Computed values

Rh₂ThB₂C (I4/mmm) was studied in DFT (r2SCAN), where its ω_p equals 4.29 eV, its √⟨v_F²⟩ equals 7.22 ×10⁵ m/s, its product of resistivity and mean free path equals 19.8 ×10⁻¹⁶ Ω m², its smallest intraband plasma frequency equals 3.99 eV, its maximum plasma frequency equals 4.83 eV and its product of bulk resistivity and mean free path (ρ_0λ) along the optimal axis equals 15.6 ×10⁻¹⁶ Ω m².
V₂Ta₄Ge₃C₃ (C2/c) was studied in DFT (r2SCAN), where its ω_p equals 3.55 eV, its √⟨v_F²⟩ equals 4.19 ×10⁵ m/s, its product of resistivity and mean free path equals 18.3 ×10⁻¹⁶ Ω m², its smallest intraband plasma frequency equals 3.41 eV, its maximum plasma frequency equals 3.69 eV and its product of bulk resistivity and mean free path (ρ_0λ) along the optimal axis equals 17.2 ×10⁻¹⁶ Ω m².
Ag₂Mg₉Ba (I4₁/amd) was studied in DFT (r2SCAN), where its ω_p equals 3.20 eV, its √⟨v_F²⟩ equals 4.33 ×10⁵ m/s, its product of resistivity and mean free path equals 23.2 ×10⁻¹⁶ Ω m², its smallest intraband plasma frequency equals 2.36 eV, its maximum plasma frequency equals 3.54 eV and its product of bulk resistivity and mean free path (ρ_0λ) along the optimal axis equals 19.4 ×10⁻¹⁶ Ω m².
Y8SnAs3Te4 (R-3m) was studied in r2SCAN+rVV10, where its ω_p equals 3.68 eV, its √⟨v_F²⟩ equals 6.33 ×10⁵ m/s, its product of resistivity and mean free path equals 24.1 ×10⁻¹⁶ Ω m², its smallest intraband plasma frequency equals 3.13 eV, its maximum plasma frequency equals 3.92 eV and its product of bulk resistivity and mean free path (ρ_0λ) along the optimal axis equals 21.5 ×10⁻¹⁶ Ω m².
Within r2SCAN+rVV10, Ba4Zn3Bi8 (P-4m2) is found to have an ω_p of 3.65 eV, a √⟨v_F²⟩ of 5.90 ×10⁵ m/s, a product of resistivity and mean free path of 27.9 ×10⁻¹⁶ Ω m², a smallest intraband plasma frequency of 0.49 eV, a maximum plasma frequency of 4.46 eV and a product of bulk resistivity and mean free path (ρ_0λ) along the optimal axis of 19.0 ×10⁻¹⁶ Ω m².
Zn₁₀CaSr (Pmmm) was studied in DFT (r2SCAN), where its ω_p equals 5.70 eV, its √⟨v_F²⟩ equals 8.25 ×10⁵ m/s, its product of resistivity and mean free path equals 13.3 ×10⁻¹⁶ Ω m², its smallest intraband plasma frequency equals 5.11 eV, its maximum plasma frequency equals 6.53 eV and its product of bulk resistivity and mean free path (ρ_0λ) along the optimal axis equals 11.2 ×10⁻¹⁶ Ω m².
Al₂Ga₂MgCa (P-3m1) was studied in DFT (r2SCAN), where its ω_p equals 6.58 eV, its √⟨v_F²⟩ equals 9.31 ×10⁵ m/s, its product of resistivity and mean free path equals 11.1 ×10⁻¹⁶ Ω m², its smallest intraband plasma frequency equals 5.34 eV, its maximum plasma frequency equals 7.12 eV and its product of bulk resistivity and mean free path (ρ_0λ) along the optimal axis equals 9.87 ×10⁻¹⁶ Ω m².
Rh₉HfSc₂ (P4/mmm) was studied in DFT (r2SCAN), where its ω_p equals 5.49 eV, its √⟨v_F²⟩ equals 4.40 ×10⁵ m/s, its product of resistivity and mean free path equals 8.00 ×10⁻¹⁶ Ω m², its smallest intraband plasma frequency equals 5.22 eV, its maximum plasma frequency equals 5.63 eV and its product of bulk resistivity and mean free path (ρ_0λ) along the optimal axis equals 7.62 ×10⁻¹⁶ Ω m².
Within DFT (r2SCAN), rock-salt TiN (Fm-3m) is found to have an ω_p of 7.86 eV, a √⟨v_F²⟩ of 7.40 ×10⁵ m/s and a product of resistivity and mean free path of 5.99 ×10⁻¹⁶ Ω m². In experiments on it, the plasma energy is 7 eV.
Mg6Pd7Al16 (Fm-3m) was studied in DFT (r2SCAN), where its ω_p equals 3.25 eV, its √⟨v_F²⟩ equals 4.42 ×10⁵ m/s and its product of resistivity and mean free path equals 22.7 ×10⁻¹⁶ Ω m².
Ir₄Er₅Si₁₀ (P4/mbm) was studied in DFT (r2SCAN), where its ω_p equals 2.91 eV, its √⟨v_F²⟩ equals 4.03 ×10⁵ m/s, its product of resistivity and mean free path equals 25.1 ×10⁻¹⁶ Ω m², its smallest intraband plasma frequency equals 1.98 eV, its maximum plasma frequency equals 4.18 eV and its product of bulk resistivity and mean free path (ρ_0λ) along the optimal axis equals 13.0 ×10⁻¹⁶ Ω m².
Within DFT (r2SCAN), WRh2Ir (Amm2) is found to have an ω_p of 4.38 eV, a √⟨v_F²⟩ of 3.83 ×10⁵ m/s, a product of resistivity and mean free path of 10.8 ×10⁻¹⁶ Ω m², a smallest intraband plasma frequency of 4.15 eV, a maximum plasma frequency of 4.66 eV and a product of bulk resistivity and mean free path (ρ_0λ) along the optimal axis of 9.15 ×10⁻¹⁶ Ω m².
Within DFT (r2SCAN), Ba2AuIn7 (P4mm) is found to have an ω_p of 4.32 eV, a √⟨v_F²⟩ of 7.62 ×10⁵ m/s, a product of resistivity and mean free path of 21.2 ×10⁻¹⁶ Ω m², a smallest intraband plasma frequency of 3.08 eV, a maximum plasma frequency of 4.83 eV and a product of bulk resistivity and mean free path (ρ_0λ) along the optimal axis of 17.0 ×10⁻¹⁶ Ω m².
Mg2ZnGa5 (Pbam) was studied in DFT (r2SCAN), where its ω_p equals 8.63 eV, its √⟨v_F²⟩ equals 12.4 ×10⁵ m/s, its product of resistivity and mean free path equals 8.60 ×10⁻¹⁶ Ω m², its smallest intraband plasma frequency equals 8.18 eV, its maximum plasma frequency equals 9.00 eV and its product of bulk resistivity and mean free path (ρ_0λ) along the optimal axis equals 7.89 ×10⁻¹⁶ Ω m².
InCa₂SbP (P2₁/m) was studied in r2SCAN+rVV10, where its ω_p equals 4.08 eV, its √⟨v_F²⟩ equals 10.4 ×10⁵ m/s, its product of resistivity and mean free path equals 32.2 ×10⁻¹⁶ Ω m², its smallest intraband plasma frequency equals 0.74 eV, its maximum plasma frequency equals 5.14 eV and its product of bulk resistivity and mean free path (ρ_0λ) along the optimal axis equals 20.4 ×10⁻¹⁶ Ω m².
Within DFT (r2SCAN), Al₂Zn₃Ti₄ (C2/m) is found to have an ω_p of 2.34 eV, a √⟨v_F²⟩ of 2.60 ×10⁵ m/s, a product of resistivity and mean free path of 25.6 ×10⁻¹⁶ Ω m², a smallest intraband plasma frequency of 1.54 eV, a maximum plasma frequency of 2.86 eV and a product of bulk resistivity and mean free path (ρ_0λ) along the optimal axis of 17.1 ×10⁻¹⁶ Ω m².
Within DFT (r2SCAN), Al₅Y₃ (Pnma) is found to have an ω_p of 2.38 eV, a √⟨v_F²⟩ of 3.02 ×10⁵ m/s, a product of resistivity and mean free path of 28.5 ×10⁻¹⁶ Ω m², a smallest intraband plasma frequency of 2.23 eV, a maximum plasma frequency of 2.47 eV and a product of bulk resistivity and mean free path (ρ_0λ) along the optimal axis of 26.5 ×10⁻¹⁶ Ω m².
Within DFT (r2SCAN), Co₂Ca₃Ge₇ (Cmmm) is found to have an ω_p of 3.64 eV, a √⟨v_F²⟩ of 4.40 ×10⁵ m/s, a product of resistivity and mean free path of 17.3 ×10⁻¹⁶ Ω m², a smallest intraband plasma frequency of 2.07 eV, a maximum plasma frequency of 4.22 eV and a product of bulk resistivity and mean free path (ρ_0λ) along the optimal axis of 12.6 ×10⁻¹⁶ Ω m².
Ni₆CaAs₄ (P-6m2) was studied in DFT (r2SCAN), where its ω_p equals 3.52 eV, its √⟨v_F²⟩ equals 3.58 ×10⁵ m/s, its product of resistivity and mean free path equals 14.8 ×10⁻¹⁶ Ω m², its smallest intraband plasma frequency equals 3.26 eV, its maximum plasma frequency equals 3.98 eV and its product of bulk resistivity and mean free path (ρ_0λ) along the optimal axis equals 11.7 ×10⁻¹⁶ Ω m².
PdCaAs₂ (Cmcm) was studied in DFT (r2SCAN), where its ω_p equals 2.77 eV, its √⟨v_F²⟩ equals 5.93 ×10⁵ m/s, its product of resistivity and mean free path equals 40.1 ×10⁻¹⁶ Ω m², its smallest intraband plasma frequency equals 2.54 eV, its maximum plasma frequency equals 2.99 eV and its product of bulk resistivity and mean free path (ρ_0λ) along the optimal axis equals 36.7 ×10⁻¹⁶ Ω m².
CrTi₈Sb₂ (Immm) was studied in DFT (r2SCAN), where its ω_p equals 1.71 eV, its √⟨v_F²⟩ equals 1.76 ×10⁵ m/s, its product of resistivity and mean free path equals 32.3 ×10⁻¹⁶ Ω m², its smallest intraband plasma frequency equals 1.46 eV, its maximum plasma frequency equals 2.06 eV and its product of bulk resistivity and mean free path (ρ_0λ) along the optimal axis equals 26.3 ×10⁻¹⁶ Ω m².
Within DFT (r2SCAN), BiPtPd₁₄ (Amm2) is found to have an ω_p of 3.04 eV, a √⟨v_F²⟩ of 2.00 ×10⁵ m/s, a product of resistivity and mean free path of 13.0 ×10⁻¹⁶ Ω m², a smallest intraband plasma frequency of 2.45 eV, a maximum plasma frequency of 3.40 eV and a product of bulk resistivity and mean free path (ρ_0λ) along the optimal axis of 10.6 ×10⁻¹⁶ Ω m².
CuCo₂Ge₂ (Pmma) was studied in DFT (r2SCAN), where its ω_p equals 4.72 eV, its √⟨v_F²⟩ equals 5.12 ×10⁵ m/s, its product of resistivity and mean free path equals 11.7 ×10⁻¹⁶ Ω m², its smallest intraband plasma frequency equals 3.03 eV, its maximum plasma frequency equals 6.41 eV and its product of bulk resistivity and mean free path (ρ_0λ) along the optimal axis equals 6.52 ×10⁻¹⁶ Ω m².
GaAuBa₂Te₅ (Cmc2₁) was studied in r2SCAN+rVV10, where its ω_p equals 0.63 eV, its √⟨v_F²⟩ equals 2.02 ×10⁵ m/s, its product of resistivity and mean free path equals 306 ×10⁻¹⁶ Ω m², its smallest intraband plasma frequency equals 0.16 eV, its maximum plasma frequency equals 1.01 eV and its product of bulk resistivity and mean free path (ρ_0λ) along the optimal axis equals 129 ×10⁻¹⁶ Ω m².
Within DFT (r2SCAN), GaNiNb₄ (P4/mcc) is found to have an ω_p of 2.45 eV, a √⟨v_F²⟩ of 2.21 ×10⁵ m/s, a product of resistivity and mean free path of 20.4 ×10⁻¹⁶ Ω m², a smallest intraband plasma frequency of 2.20 eV, a maximum plasma frequency of 2.89 eV and a product of bulk resistivity and mean free path (ρ_0λ) along the optimal axis of 15.8 ×10⁻¹⁶ Ω m².
Within r2SCAN+rVV10, Pd₂AgTe₄ (P2/m) is found to have an ω_p of 3.44 eV, a √⟨v_F²⟩ of 5.34 ×10⁵ m/s, a product of resistivity and mean free path of 23.7 ×10⁻¹⁶ Ω m², a smallest intraband plasma frequency of 3.14 eV, a maximum plasma frequency of 3.85 eV and a product of bulk resistivity and mean free path (ρ_0λ) along the optimal axis of 20.6 ×10⁻¹⁶ Ω m².
TlSc₂P (R-3m) was studied in DFT (r2SCAN), where its ω_p equals 3.91 eV, its √⟨v_F²⟩ equals 4.91 ×10⁵ m/s, its product of resistivity and mean free path equals 16.9 ×10⁻¹⁶ Ω m², its smallest intraband plasma frequency equals 2.99 eV, its maximum plasma frequency equals 4.30 eV and its product of bulk resistivity and mean free path (ρ_0λ) along the optimal axis equals 14.8 ×10⁻¹⁶ Ω m².
Within r2SCAN+rVV10, SnY₄AsSe₂ (P2/m) is found to have an ω_p of 3.64 eV, a √⟨v_F²⟩ of 7.27 ×10⁵ m/s, a product of resistivity and mean free path of 27.1 ×10⁻¹⁶ Ω m², a smallest intraband plasma frequency of 3.61 eV, a maximum plasma frequency of 3.70 eV and a product of bulk resistivity and mean free path (ρ_0λ) along the optimal axis of 26.6 ×10⁻¹⁶ Ω m².
Ir₅RhTi₂ (Amm2) was studied in DFT (r2SCAN), where its ω_p equals 4.57 eV, its √⟨v_F²⟩ equals 4.11 ×10⁵ m/s, its product of resistivity and mean free path equals 10.8 ×10⁻¹⁶ Ω m², its smallest intraband plasma frequency equals 4.48 eV, its maximum plasma frequency equals 4.66 eV and its product of bulk resistivity and mean free path (ρ_0λ) along the optimal axis equals 10.4 ×10⁻¹⁶ Ω m².
Within DFT (r2SCAN), VWMo6 (P4/mmm) is found to have an ω_p of 6.81 eV, a √⟨v_F²⟩ of 7.57 ×10⁵ m/s, a product of resistivity and mean free path of 8.75 ×10⁻¹⁶ Ω m², a smallest intraband plasma frequency of 6.72 eV, a maximum plasma frequency of 6.86 eV and a product of bulk resistivity and mean free path (ρ_0λ) along the optimal axis of 8.66 ×10⁻¹⁶ Ω m².
Ta14WIr (Cmmm) was studied in DFT (r2SCAN), where its ω_p equals 5.48 eV, its √⟨v_F²⟩ equals 4.77 ×10⁵ m/s, its product of resistivity and mean free path equals 8.32 ×10⁻¹⁶ Ω m², its smallest intraband plasma frequency equals 4.28 eV, its maximum plasma frequency equals 6.72 eV and its product of bulk resistivity and mean free path (ρ_0λ) along the optimal axis equals 5.60 ×10⁻¹⁶ Ω m².
TiYP (Pnma) was studied in DFT (r2SCAN), where its ω_p equals 0.62 eV, its √⟨v_F²⟩ equals 1.62 ×10⁵ m/s, its product of resistivity and mean free path equals 232 ×10⁻¹⁶ Ω m², its smallest intraband plasma frequency equals 0.54 eV, its maximum plasma frequency equals 0.72 eV and its product of bulk resistivity and mean free path (ρ_0λ) along the optimal axis equals 186 ×10⁻¹⁶ Ω m².